Calculated properties

Formula  Symmetry  System  Theory  Remark  Result
one boron atom introduced into the amorphous Ti₆₀Ni₄₀ structure  -  in one cell, at the most stable site, with nearby atoms Ni 1.97, Ni 2.08, Ni 2.13, Ti 2.25, Ti 2.30, Ti 2.31, Ti 2.36, Ti 2.43 Å away  r²SCAN  a learned potential made the glass  Bader charge on B -1.10 e; partial atomic volume Ω_B (rough estimate) 4.7 Å3; ΔM on B incorporation 0.74 μ_B; maximum host-atom displacement (Ni atom) 0.26 Å
cubic Al  Fm3̄m, No. 225  brittle cleavage on a (111) plane containing an interstitial boron layer, B at the cleaved surface after relaxation, B areal density 3.63 nm⁻², i.e. 1 per 4 in-plane primitive cells, uncharged cell, interlayer spacing 2.30 Å at the cut  r²SCAN  -  Bader charge on B -3.61 e; nearest B–Al separation 2.128 Å; vertical position of B with respect to the outermost host atom (positive outward) -1.36 Å
BN  F-43m  Si on B's site next to a vacancy of B, charge -2  r²SCAN  -  mean Bader charge per atom for 4 B atoms lying 3.3 Å from the defect center 2.20 e; Bader charge on a single B atom at 3.7 Å from the defect centre 2.20 e
hexagonal Pd₂Si  P6̄2m, No. 189  B in an interstitial position (Bᵢ), alternative low site, B in a 6 Pd + 2 Si environment, host Si displaced, 1.06 Å from the nearest perfect-lattice Si site  r²SCAN  -  Bader charge on B 0.04 e; B Bader volume 7.9 Å3
hydroxylated α-Al₂O₃(0001) slab carrying 15.3 bridging OH groups per square nanometer of surface  -  B atom (bonded to 3 O of the surface) of the adsorbed product of the step O-H* + (O)2BCl* → (O)3B* + HCl (earlier: BCl3 binds at O-H and loses Cl as HCl, then the grafted group loses Cl as HCl to another O-H), coverage 0.73 × 10¹⁴ cm⁻²  r2SCAN on r2SCAN+rVV10 geometries  the product may have lower forms  net Bader charge of the boron atom in the ground state 2.35 e; Bader charge of B with the core hole (hole charge included) 2.04 e; increase in the adsorbate's Bader electron population with the core hole (an overestimate of the charge transfer) 1.31
MgO  Fm-3m  B on Mg's site next to Ga on Mg's site, charge +2, atom: B with 3 O at 1.41 Å and 3 Mg at 2.44 Å, part of the defect  r²SCAN  -  net Bader charge on B in the ground state 2.36 e
sinoite (N₂OSi₂)  -  B-C pair (B(Si)–C(N)), charge 0, atom: B with 1 O at 1.51 Å, 2 N at 1.56 to 1.57 Å and 1 C at 1.62 Å, part of the defect  r²SCAN  -  net Bader charge on B in the ground state 2.24 e
monoclinic ZrO2(010) between TiN(001) electrodes with 5.5 more O per nm²  -  added B atom (bonded to 2 O at 1.35 Å and 1 N at 1.44 Å; 1.2 Å outside the electrode's outer plane) at interstitial B (1.2 Å outside the electrode's outer plane) in a stack  r²SCAN  one small model of the interface; includes a wider rearrangement of the stack  ground-state net Bader charge on the boron atom 2.37 e
clean monoclinic HfO₂(001) surface  -  B atom (in BH2; bonded to 2 H, and to O of the surface) of reacted B2H6 (split into BH2 (on Hf and O) and BH4 (on Hf)), coverage 0.95 × 10¹⁴ cm⁻²  r2SCAN on r2SCAN+rVV10 geometries  the surface is metastable, as it has a lower form; other products may be lower  net Bader charge of the boron atom in the ground state 2.02 e; Bader charge of B with the core hole (hole charge included) 0.75 e; increase in the adsorbate's Bader electron population with the core hole (an overestimate of the charge transfer) 0.60